DFT results

## tantalum disilicide (TaSi2) (P6222), interstitial germanium diffusion
r²SCAN results
m_Ge, lowest-energy state: 0.0 Bohr magnetons
ground-state relaxation volume: 20.2 Å³
nearest germanium-silicon separation in the lowest-energy state: 2.47 Å
nearest germanium-tantalum separation in the lowest-energy state: 2.60 Å